scalar-relativistic ωB97M-V predicts that an isolated pair of neutral Mn and Ta atoms (lowest electronic state found, relative to the separate atoms) (remark: not checked against measurements; lacks spin-orbit coupling, which matters here) has an interatomic potential at 1.6 Å of 3.057 eV, an interatomic potential at 1.8 Å of 0.810 eV and an interatomic potential at 2 Å of 0.130 eV. scalar-relativistic PBE0 predicts that a neutral Au atom interacting with a neutral Pb atom in vacuum (lowest state found, referenced to the free atoms) (remark: not checked against measurements) has an interatomic potential at 1 Å of 401.7 eV and an interatomic potential at 1.1 Å of 258.2 eV. scalar-relativistic r2SCAN gives a neutral F atom interacting with a neutral Kr atom in vacuum (lowest state found, referenced to the free atoms) (remark: not checked against measurements) an interatomic potential at 1 Å of 48.99 eV, an interatomic potential at 1.1 Å of 30.09 eV, an interatomic potential at 1.2 Å of 18.97 eV, an interatomic potential at 1.3 Å of 12.21 eV, an interatomic potential at 1.4 Å of 7.910 eV and an interatomic potential at 1.5 Å of 5.061 eV. scalar-relativistic LDA predicts that an isolated pair of neutral As and Tc atoms (lowest electronic state found, relative to the separate atoms) (remark: not checked against measurements) has an interatomic potential at 2.2 Å of -4.365 eV.